First-principles data

With DFT (LDA), we obtain for HfO2:C (12.5 cat%) in the monoclinic P21/c phase (zero external stress, random alloy modelled by one Hf28C4O64 SQS) (remark: not checked against measurements) a mean optical permittivity of 4.65.
Calculations on interstitial O in non-crystalline Ga-Zn oxide of metal ratio Ga:Zn = 1:1 (at a site where it rests at charge 0 as a peroxide ion, with O bonded to Ga at 1.98 Å, Zn at 2.15 Å, and O bonded to Ga at 1.92 Å, Zn at 1.98 Å, Zn at 2.15 Å) with HSE06 (relaxed in HSE06) (remark: a learned potential made the glass; not checked against measurements, and a related check on crystals missed; one site in one model) yield an effective correlation energy U of -0.70 eV.
With rev-vdW-DF2, we obtain for the band of the bend of OH bonded to three Al (the lower in wavenumber of 2 such; 7 modes per cell) on hydroxyl-covered α-Al2O3(0001) with terminal OH at 5.1/nm² and bridge-bonded OH at 5.1/nm² (in-plane cell area of 1.4 nm²) (remark: such values missed their lab check in r2SCAN+rVV10) a harmonic wavenumber (intensity-weighted mean) of 661 cm-1.
With HSE06-D3(BJ)//r²SCAN+rVV10, we obtain for the reaction Sr* + F* + Hacac(g) → Sr(acac)* + HF(g) at a top Sr atom (originally bonded to 7 F) on SrF2(111) (1.29 nm² cell) (remark: not checked against measurements) a reaction energy of the ligand's uptake of 0.33 eV.
With DFT-r2SCAN, we obtain for a Zn atom (bonded to 4 O; 3.59 Å from the defect) at an O vacancy (charge 0; the missing O was bonded to 3 In and 1 Zn; nearest metals Zn at 1.7 Å, In at 2.1 Å, In at 2.1 Å, In at 2.6 Å and In at 3.5 Å) in non-crystalline In–Ga–Zn oxide with [In]:[Ga]:[Zn] = 2:1:1 (remark: such values missed their lab check; a learned potential made the glass) a quadrupole coupling C_Q of ⁶⁷Zn of 25.4 MHz and a field-gradient asymmetry η of 0.88.
Calculations on Ag diffusion along the Σ5 (310)[001] symmetric tilt grain boundary in fcc Au with RPBE (remark: the same calculation in r2SCAN missed its lab check) yield a segregation energy from its most stable site in bulk Au (negative if bound) of -0.05 eV.
Calculations on Pd5Pb3 (C2/c) (r²SCAN geometry, cell setting with c < b < a) with r²SCAN with spin–orbit coupling + Boltzmann transport with a constant mean free path (remark: the same calculation in r2SCAN missed its lab check) yield an apparent carrier density from the size of the mean Hall coefficient at 295 K of 3.42 ×10²² cm⁻³ and a Hall mobility at 295 K per nm of mean free path of 0.870 cm²/(V s).
With optB88-vdW//rev-vdW-DF2, we obtain for the CH2OH adsorbate on Ir(211) (remark: the same calculation in rev-vdW-DF2 missed its lab check; some starts fell apart, so it may be short-lived) a formation energy (against CH4(g), H2O(g) and H2(g)) of 0.24 eV.
With r²SCAN+rVV10, we obtain for one Kr atom in Si3N4 with an amorphous structure (at rest in the lowest-energy site of one cell, centered 2.33 Å from the nearest atom of the pristine glass, shortest contact Kr–N 2.60 Å) (remark: a learned potential made the glass) a Bader charge of Kr of -0.01 e, a largest displacement of an atom of the glass of 0.27 Å and a strain energy of the glass of 0.53 eV.
With rev-vdW-DF2, we obtain for SiMe2Cl2 adsorbed on bare TiN(100) (coverage 0.86 per nm², reacted: split into SiC2H6Cl (on Ti) and Cl (on Ti), 1 Si-Cl bond opened) (remark: the same calculation in r2SCAN+rVV10 missed its lab check; other products may be lower) a reactive adsorption energy from the gas (negative if exothermic) of -1.46 eV.
Calculations on an In atom (neighbours O at 2.09, 2.10, 2.11, 2.18 and 2.24 Å; nearest metal Ga at 3.19 Å; 4.28 Å from the defect) at an O vacancy (charge +1; the missing O was bonded to 1 In and 3 Ga; nearest metals Ga at 1.9 Å, Ga at 2.2 Å, Ga at 2.3 Å, In at 2.5 Å and Ga at 3.4 Å) in amorphous In-Ga oxide (In:Ga = 1:5) with DFT-r2SCAN (remark: not checked against measurements; a learned potential made the glass; this method's Ga and In couplings were 30 to 70% too small in two measured radicals; the isotropic part lacks core polarization; this form is never the stable one in HSE06) yield an isotropic ¹¹⁵In hyperfine coupling of 121 MHz, a principal ¹¹⁵In hyperfine value (smallest in size) of 119 MHz, a principal ¹¹⁵In hyperfine value (middle in size) of 119 MHz and a principal ¹¹⁵In hyperfine value (largest in size) of 125 MHz.
Calculations on the aqueous equilibrium [MoO2(HPO4)(OH)(H2O)2]⁻ ⇌ [MoO2(PO4)(OH)(H2O)]²⁻ + H2O + H⁺ (ligand, in any protonation state: phosphate) with PBE0-D3(BJ)/SMD//B3LYP-D4 with 12 explicit outer waters (remark: the same calculation in ωB97M-V/SMD missed its lab check; the method's mean absolute error on like measurements is 2.2 log units) yield a pKa at 25 °C of 4.7.